Simulation summary

Formula; System; Theory; Remark; Result
otherwise H-covered Si(110); reaction SiH3Cl(g) → SiH3* + Cl* (dissociative adsorption) at two bonded surface atoms (bare Si and bare Si), 1.25 nm² cell; transition-state theory on RPBE//r2SCAN+rVV10; r2SCAN+rVV10 missed its lab check on barriers; "log₁₀ of the rate of crossing the barrier from the gas, per free site, in s⁻¹, at p = 1 Torr and T = 400 °C -1.8; log₁₀ of the rate of crossing the barrier from the gas, per free site, in s⁻¹, at p = 1 Torr and T = 600 °C -1.0; log₁₀ of the rate of crossing the barrier from the gas, per free site, in s⁻¹, at p = 1 Torr and T = 800 °C -0.4; log₁₀ of the rate of crossing the barrier from the gas, per free site, in s⁻¹, at p = 1 Torr and T = 1000 °C 0.0"
Cl-covered Si(001)-2×1; reaction GeCl2(g) + Cl* → GeCl3* (insertion in a surface bond) at a surface Ge atom next to Ge, 2.36 nm² surface cell; transition-state theory on ωB97M-V//r2SCAN+rVV10; not checked against measurements; "log₁₀ of the rate of crossing the barrier from the gas, per free site, in s⁻¹, at p = 1 Torr and T = 400 °C -3.0; log₁₀ of the rate of crossing the barrier from the gas, per free site, in s⁻¹, at p = 1 Torr and T = 600 °C -2.0; log₁₀ of the rate of crossing the barrier from the gas, per free site, in s⁻¹, at p = 1 Torr and T = 800 °C -1.4; log₁₀ of the rate of crossing the barrier from the gas, per free site, in s⁻¹, at p = 1 Torr and T = 1000 °C -0.9; log10 of the rate constant in s⁻¹ from the adsorbed state at 400 °C 5.5; log10 of the rate constant in s⁻¹ from the adsorbed state at 600 °C 6.9"